Formula  System  Theory  Remark  Migration volume (positive if pressure raises the barrier) [Å³]  Slope of the migration barrier with tensile biaxial strain in the (001) plane [meV/%]  Slope of the migration barrier with tensile strain under uniaxial stress along [100] (minimum over orientations) [meV/%]  Slope of the migration barrier with tensile strain under uniaxial stress along [100] (maximum over orientations) [meV/%]
α-titanium  V_Ti-mediated Nb_Ti diffusion, path: the lowest for long-range travel within one plane  PBEsol  a rival form or path lies close; this method missed its lab check  -1.6  0  -73  91